## CsRbZrCl6 [F-43m], neutral Li interstitial, 36-atom cell, from the pure elements
DFT-PBE results
E_form: -0.51 eV

## AgCuAl2, (110)-oriented film, approximately 8 Å thick, with Au on the outermost Ag sites
DFT-r2SCAN results
remark: doubtful
density of states N(E) averaged over approximately EF ± 0.2 eV: 0.331 states/eV per atom

## TiPt3, (111) film, about 9 Å thick
DFT-PBEsol results
density of states N(E) averaged over approximately EF ± 0.2 eV: 0.495 states/eV per atom

## C15 HfW2 [Fd-3m]
DFT-PBE results
density of states N(E) averaged over approximately EF ± 0.4 eV: 0.460 states/eV per atom

## ordered Mg0.5Zn0.5Se [R3m, rhombohedral], (11-20) face, film 12.2 angstroms in thickness
DFT-PBEsol results
ionization potential (IP): 5.93 eV

## Zr2NiPtGe2 [P-4m2, tetragonal]
DFT-r2SCAN results
calculated VBM–CBM gap: 0.59 eV

## Cd3SSe2 [Imm2, orthorhombic], (100) face, film 4.3 angstroms in thickness
DFT-r2SCAN results
ionization potential (IP): 6.07 eV

## NaBaP [P-62m, hexagonal], (10-10) face, film 20.4 angstroms in thickness
DFT-PBE results
calculated Eg^dir: 0.556 eV